Computed values

LDA predicts that Sr2ZnTe2F2 [P-4m2] has a VRH shear modulus G of 28.86 GPa, a VRH Young's modulus of 73.85 GPa, a c11 of 111.3 GPa, a c12 of 26.04 GPa and a c13 of 42.16 GPa.

HSE06 predicts that tetragonal BaY4Ca [P4/mmm] has an E_f of 0.2 eV atom⁻¹.

PBEsol gives Ba3PtO4 [I4/mmm] (-1% biaxial strain in the (001) plane) (remark: without LO-TO splitting) a highest optical phonon frequency at Γ of 654 cm-1.

PET-OMat-S+D3(BJ) (machine-learned potential) predicts that rhombohedral Hg4ZnSe2Te3 [R3m] (-1% equibiaxial strain in (11-20)) has a lowest zone-centre optic mode frequency (negative when imaginary) of 14.94 cm-1.